Calculated properties

## Co3NiPt4 (I4/mmm)
PBEsol results
ΔE_mix vs. P4/mmm CoPt and P4/mmm NiPt: 3.301 meV/atom